At the r²SCAN+rVV10 level, Na+Al co-substituted ZnO in the zinc blende structure (cation site fractions: Na 16.7%, Al 16.7%) (fully relaxed, single Zn32Na8Al8O48 SQS) shows a mean Bader charge of Zn of 1.27 e, a mean Bader charge of Al of 2.56 e, a mean Bader charge of Na of 0.85 e and a mean Bader charge of O of -1.42 e.

According to ωB97M(2)//PBE0-D3(BJ), the gas-phase reaction NiCl2 + NH3 → NiCl(NH2) + HCl (remark: not checked against measurements; the saddle lies below the separated products; the barrier from the reactants' complex may be much higher) has an activation enthalpy at 298 K (one step, from separated reactants) of 68.6 kJ/mol.

At the CCSD(T)//ωB97X-D3(BJ) level, the gas-phase dissociation MeC≡CMe → CH3CCCH2 + H (parent molecule: 2-butyne) (remark: not checked against measurements) shows a bond dissociation energy at 0 K of 3.86 eV.

At the RPBE//r²SCAN+rVV10 level, the reaction N-H* + SiH3(NiPr2) → N-SiH3* + HNiPr2 (first ligand exchange) on β-phase Si3N4(0001) with surface group densities of 6.0 nm⁻² (NH2) and 6.0 nm⁻² (NH) (1.50 nm² surface cell) (remark: not checked against measurements) shows an adsorption energy before reaction (negative if bound) of 0.39 eV, a reaction energy (from the separated reactants to the separated products) of -0.30 eV, a reaction energy (from the separated reactants to the adsorbed products, before desorption) of 0.14 eV and a desorption energy of the gaseous product of -0.43 eV.